Calculated properties

- polar orthorhombic HfO₂ (space group No. 29), interstitial oxygen paired with a substitutional titanium impurity at the hafnium site, charge +1, spin 1/2, about C1 symmetry, nucleus: Ti with 8 O at 1.91 to 2.70 Å, part of the defect, 2.16 Å from the atom with the most spin: hybrid DFT (HSE06) (remark: this charge is never the stable one; the electron may be partly the host's own) spin-up minus spin-down electron count in the atom's Voronoi cell -0.013 electrons, integrated s spin density inside the atomic PAW sphere -0.001 electrons, p-orbital spin population in the atom's PAW sphere -0.002 electrons, d contribution to the site's PAW-sphere spin magnetisation -0.012 electrons
- alpha-Al2O3 (space group R-3c), Ga on Al's site next to La on Al's site, charge +2, spin 1, about C1 symmetry, nucleus: La with 10 O at 2.14 to 3.01 Å, part of the defect, 4.19 Å from the atom with the most spin: r2SCAN on HSE06 geometries spin-up minus spin-down electron count in the atom's Voronoi cell 0.051 electrons
- ordered Hf₀.₅Zr₀.₅O₂ (space group No. 7), substitutional chromium impurity at the hafnium site, polar orthorhombic phase, Hf and Zr in alternate (001) planes, charge -2, spin 2, about C1 symmetry, nucleus: Zr with 7 O at 2.05 to 2.24 Å, 3.39 Å from the atom with the most spin: DD-PBE0 on HSE06 geometries spin-up minus spin-down electron count in the atom's Voronoi cell 0.003 electrons
- 4H-CSi, substitutional vanadium impurity at the silicon site paired with a substitutional phosphorus impurity at the silicon site, 4H polytype, charge 0, spin 1, on the quasi-cubic site of Si and the quasi-cubic site of Si, about C1 symmetry, nucleus: Si with 4 C at 1.84 to 1.90 Å, 3.09 Å from the atom with the most spin: hybrid DFT (HSE06) spin-up minus spin-down electron count in the atom's Voronoi cell 0.009 electrons, integrated s spin density inside the atomic PAW sphere 0.004 electrons, p-orbital spin population in the atom's PAW sphere 0.004 electrons, d contribution to the site's PAW-sphere spin magnetisation -0.001 electrons
- diamond cubic Si (space group Fd-3m), Pt on Si's site next to interstitial Li, charge 0, spin 1/2, about C1 symmetry, nucleus: Si with 3 Si at 2.35 to 2.38 Å, 1 Pt at 2.36 Å and 1 Li at 2.67 Å, 2.36 Å from the atom with the most spin: r2SCAN on HSE06 geometries (remark: the ground state is unsure) spin-up minus spin-down electron count in the atom's Voronoi cell 0.170 electrons
- zinc-blende Si₀.₅Ge₀.₅, substitutional palladium impurity at the silicon site, an ordered alloy, charge +1, spin 1/2, about C3v symmetry, nucleus: Ge with 4 Si at 2.40 Å, 3.86 Å from the atom with the most spin, mean of 3 alike: hybrid DFT (HSE06) (remark: sensitive to the k-mesh) spin-up minus spin-down electron count in the atom's Voronoi cell 0.030 electrons, integrated s spin density inside the atomic PAW sphere 0.003 electrons, p-orbital spin population in the atom's PAW sphere 0.017 electrons, d contribution to the site's PAW-sphere spin magnetisation 0.001 electrons
- AlN, substitutional zirconium impurity at the aluminum site paired with a substitutional hafnium impurity at the aluminum site, charge -1, spin 1/2, about Cs symmetry, nucleus: Hf with 5 N at 2.08 to 2.86 Å, part of the defect, 2.78 Å from the atom with the most spin: DD-PBE0 on HSE06 geometries spin-up minus spin-down electron count in the atom's Voronoi cell 0.195 electrons
- diamond-cubic Ge (space group Fd-3m), Hg on Ge's site, at the measured lattice, charge -1, spin 1/2, about Cs symmetry, nucleus: Ge with 3 Ge at 2.42 to 2.43 Å and 1 Hg at 2.50 Å, 4.13 Å from the atom with the most spin: DD-PBE0 on HSE06 geometries (remark: probably depends on the cell's size; sensitive to the k-mesh) spin-up minus spin-down electron count in the atom's Voronoi cell 0.005 electrons
- hexagonal La₂O₃ (space group No. 164), hydrogen interstitial paired with a substitutional zirconium impurity at the lanthanum site, charge +1, spin 1/2, about C1 symmetry, nucleus: La with 7 O at 2.33 to 2.87 Å and 1 H at 2.69 Å, 2.69 Å from the atom with the most spin: PBEsol on HSE06 geometries (remark: this charge is never the stable one) spin-up minus spin-down electron count in the atom's Voronoi cell 0.041 electrons
- cubic Y2O3 (space group Ia-3), Zn on Y's site, charge +1, spin 1, on the Y site with 6 O at a mean 2.28 Å, about C2 symmetry, nucleus: Y with 6 O at 2.24 to 2.33 Å, 2.26 Å from the atom with the most spin, mean of 2 alike: PBEsol on HSE06 geometries (remark: a lower, rearranged state exists) spin-up minus spin-down electron count in the atom's Voronoi cell -0.011 electrons
- GaP, hydrogen interstitial paired with a substitutional zinc impurity at the gallium site, charge -1, spin 1/2, about Cs symmetry, nucleus: P with 1 H at 1.51 Å, 3 Ga at 2.34 to 2.58 Å and 1 Zn at 2.42 Å, 2.58 Å from the atom with the most spin: hybrid DFT (HSE06) (remark: this charge is never the stable one) spin-up minus spin-down electron count in the atom's Voronoi cell 0.098 electrons, integrated s spin density inside the atomic PAW sphere 0.016 electrons, p-orbital spin population in the atom's PAW sphere -0.017 electrons, d contribution to the site's PAW-sphere spin magnetisation 0.042 electrons